Computed values

Calculations on the gas-phase reaction HfCp2Cl2 + HOSiH2OSiH2OH → Hf(OSiH2OSiH2OH)CpCl2 + CpH (path: direct proton transfer from the second OH; second reactant: a molecular model of a pair of neighbouring silanols; surface modeled: silica) with ωB97M-V//ωB97X-D3(BJ) yield a transmission coefficient κ (Eckart tunneling, highest TS, 100 °C) of 2.3, a transmission coefficient κ (Eckart tunneling, highest TS, 200 °C) of 1.7, a transmission coefficient κ (Eckart tunneling, highest TS, 300 °C) of 1.4 and a transmission coefficient κ (Eckart tunneling, highest TS, 400 °C) of 1.3.

With ωB97M-V//ωB97X-D3(BJ), we obtain for the gas-phase oxidative addition Rh(C2H4)Cp + CH3OH → RhH(C2H4)(CH3O)Cp a transmission coefficient κ (Eckart tunneling, highest TS, 100 °C) of 2.3, a transmission coefficient κ (Eckart tunneling, highest TS, 200 °C) of 1.7, a transmission coefficient κ (Eckart tunneling, highest TS, 300 °C) of 1.4 and a transmission coefficient κ (Eckart tunneling, highest TS, 400 °C) of 1.3.

Calculations on the homogeneous gas-phase conversion of TiI₄ to Ti(N(CH₃)₂)I3 by ligand exchange with Al(N(CH₃)₂)3 releasing Al(N(CH₃)₂)2I with ωB97M-V//ωB97X-D3(BJ) yield a transmission coefficient κ (Eckart tunneling, highest TS, 100 °C) of 1, a transmission coefficient κ (Eckart tunneling, highest TS, 200 °C) of 1, a transmission coefficient κ (Eckart tunneling, highest TS, 300 °C) of 1 and a transmission coefficient κ (Eckart tunneling, highest TS, 400 °C) of 1.

With ωB97M-V//ωB97X-D3(BJ), we obtain for the vapor-phase oxidative addition reaction between Rh(acac)(CO) and H₂O yielding RhH(acac)(OH)(CO) (acac: acetylacetonate) a transmission coefficient κ (Eckart tunneling, highest TS, 100 °C) of 2, a transmission coefficient κ (Eckart tunneling, highest TS, 200 °C) of 1.5, a transmission coefficient κ (Eckart tunneling, highest TS, 300 °C) of 1.4 and a transmission coefficient κ (Eckart tunneling, highest TS, 400 °C) of 1.3.

With ωB97M-V//ωB97X-D3(BJ), we obtain for the oxo-transfer reaction WO₂Cl₂ + CO → WOCl₂ + CO₂ in the gas phase an Eckart tunneling correction factor for the highest transition state on the singlet pathway at 100 °C of 1, an Eckart tunneling correction factor for the highest transition state on the singlet pathway at 200 °C of 1, an Eckart tunneling correction factor for the highest transition state on the singlet pathway at 300 °C of 1 and an Eckart tunneling correction factor for the highest transition state on the singlet pathway at 400 °C of 1.

Calculations on the gas-phase reaction Ru(tmm)(CO)2 + Si(OH)3(Si(OH)3) → Ru(Si(OH)3)2(tmm)(CO)2 (second reactant: a molecular model of an oxygen vacancy, which is an Si-Si bond; surface modeled: silica; tmm: trimethylenemethane) with ωB97M-V//ωB97X-D3(BJ) yield a transmission coefficient κ (Eckart tunneling, highest TS, 100 °C) of 1, a transmission coefficient κ (Eckart tunneling, highest TS, 200 °C) of 1, a transmission coefficient κ (Eckart tunneling, highest TS, 300 °C) of 1 and a transmission coefficient κ (Eckart tunneling, highest TS, 400 °C) of 1.

Calculations on the gas-phase oxidative addition PtCl2(CO)2 + SiH2Cl2 → Pt(SiH2Cl)Cl3(CO)2 with ωB97M-V//ωB97X-D3(BJ) yield a transmission coefficient κ (Eckart tunneling, highest TS, 100 °C) of 1, a transmission coefficient κ (Eckart tunneling, highest TS, 200 °C) of 1, a transmission coefficient κ (Eckart tunneling, highest TS, 300 °C) of 1 and a transmission coefficient κ (Eckart tunneling, highest TS, 400 °C) of 1.

Calculations on Co(CH₂CHCH₂)(CO)₂ + HCl → CoH(CH₂CHCH₂)Cl(CO)₂ (gas phase, oxidative addition) with ωB97M-V//ωB97X-D3(BJ) yield a transmission coefficient κ (Eckart tunneling, highest TS, 100 °C) of 1.2, a transmission coefficient κ (Eckart tunneling, highest TS, 200 °C) of 1.1, a transmission coefficient κ (Eckart tunneling, highest TS, 300 °C) of 1.1 and a transmission coefficient κ (Eckart tunneling, highest TS, 400 °C) of 1.1.

Calculations on the gas-phase formation of MoOClF₃ and SiH₂ClF from MoOF₄ and SiH₂Cl₂ via ligand exchange with ωB97M-V//ωB97X-D3(BJ) yield a transmission coefficient κ (Eckart tunneling, highest TS, 100 °C) of 1, a transmission coefficient κ (Eckart tunneling, highest TS, 200 °C) of 1, a transmission coefficient κ (Eckart tunneling, highest TS, 300 °C) of 1 and a transmission coefficient κ (Eckart tunneling, highest TS, 400 °C) of 1.

Calculations on the gas-phase silylation Cu(P(CH3)3)Cp + SiH4 → Cu(P(CH3)3)(SiH3) + CpH with ωB97M-V//ωB97X-D3(BJ) yield a transmission coefficient κ (Eckart tunneling, highest TS, 100 °C) of 3, a transmission coefficient κ (Eckart tunneling, highest TS, 200 °C) of 1.9, a transmission coefficient κ (Eckart tunneling, highest TS, 300 °C) of 1.5 and a transmission coefficient κ (Eckart tunneling, highest TS, 400 °C) of 1.4.

With ωB97M-V//ωB97X-D3(BJ), we obtain for the homogeneous gas reaction MoO₂I₂ + N₂H₄ → MoO(NH₂NH)(OH)I₂ (addition route) a transmission coefficient κ (Eckart tunneling, highest TS, 100 °C) of 6.5, a transmission coefficient κ (Eckart tunneling, highest TS, 200 °C) of 2.9, a transmission coefficient κ (Eckart tunneling, highest TS, 300 °C) of 2 and a transmission coefficient κ (Eckart tunneling, highest TS, 400 °C) of 1.6.

Calculations on the gas-phase protolysis Rh(CH2CHCH2)3 + HN(CH3)2 → Rh(CH2CHCH2)2(N(CH3)2) + CH3CHCH2 with ωB97M-V//ωB97X-D3(BJ) yield a transmission coefficient κ (Eckart tunneling, highest TS, 100 °C) of 1.1, a transmission coefficient κ (Eckart tunneling, highest TS, 200 °C) of 1, a transmission coefficient κ (Eckart tunneling, highest TS, 300 °C) of 1 and a transmission coefficient κ (Eckart tunneling, highest TS, 400 °C) of 0.99.